Computed values

crystal	case	method	remark	result
titanium at the Σ3 (112)[1-10] symmetric tilt grain boundary in fcc aluminum	solute at the most compressed Al site of the GB, 1 atom per 0.78 nm²	r²SCAN	this method missed its lab check; may depend on the cell's size	dopant or impurity segregation energy, bulk Al substitutional site as zero (negative if trapped) 0.11 eV
Cu at the coincidence interface of Al(111) with Al2-terminated α-Al2O3(0001)	one solute atom per 0.83 nm², with Al$_{2}$O$_{3}$ strained 2.8% and 2.8% to fit a 3:1 surface-cell match at 30° rotation	RPBE	not checked against measurements; an idealized interface, with no sites tried inside the Al2O3; the interface's composition is only metastable	E$_{seg}$,min (from a bulk Al substitutional site, negative if bound) -0.08 eV